{"formula": "rock-salt YBi", "sg": "Fm-3m", "xc": "RPBE", "bulk modulus [GPa]": 51}